First-principles data

r2SCAN run on GaNi15Mn4 (No. 123) finished: net magnetization = 1.16 μB per atom
r2SCAN run on V15MnSi8O56 (No. 146) finished: calculated band gap = 1.87 eV
r2SCAN+D4 run on 1T-SiTe2 (No. 164) finished: sliding barrier ΔE_slide = 1.74 meV/Å², interlayer slip barrier (harder-to-shear interface if there are two) = 1.74 meV/Å²
HSE06+D3 run on Cs3BP2 (No. 15) finished: net magnetization = 0.00 μB per atom
r2SCAN run on Pb4Bi2Se7 (R-3m), neutral Se vacancy, Se-rich finished: formation enthalpy = 1.97 eV
r2SCAN+rVV10 run on (111)-oriented Zn3Ti3O surface (No. 227) finished: E_surf = 2.05 J m-2
r2SCAN run on La2Sn2O7 (Fd-3m) finished: V/N = 14.0 Å3/atom
r2SCAN run on Sm2RuGa3 (P63/mmc), neutral Ga vacancy, Ga-rich finished: formation enthalpy = 2.49 eV
r2SCAN run on HfYN2 (No. 166) finished: ρ_calc = 9.49 g/cm³, energy relative to competing phases = 42 meV/atom, cohesive energy = 6.95 eV per atom, D(E_F) = 0.19 per eV per atom
PBEsol run on (311)-oriented SnMo7W24 surface (No. 225) finished: E_surf = 3.64 J m-2
r2SCAN+rVV10, against HSE06's band edges run on wurtzite-stannite SnHgAg2S4, interstitial H finished: E_f(H_i⁺, E_F = E_VBM) = 0.29 eV
HSE06 run on Ba2GeSi3O10 (P21) finished: calculated band gap = 6.15 eV
r2SCAN+rVV10 run on Sc4C2I5 (No. 12) finished: calculated band gap = 0.00 eV
HSE06 without dispersion (on r2SCAN+rVV10's structures) run on Bi2MgTe4 (R-3m), scheme: MBD-FI, parts: layers finished: exfoliation energy E_exf at the HSE06 level with no vdW term = 1.2 meV/Å²
the study of adsorption in HSE06 (starting from r2SCAN+rVV10's structures) run on (310)-oriented MgEr2Se4 spinel surface (remark: at this coverage) finished: HSE06 ΔE_ads(H) = 1.32 eV
r2SCAN run on (211)-oriented phi-In2Ag surface (No. 140) finished: E_surf = 0.60 J m-2